{"compound": "Al₂CaO₆Sn", "space_group": "R32, no. 155", "method": "DFT-PBEsol", "ΔH_f [eV atom⁻¹]": -2.6}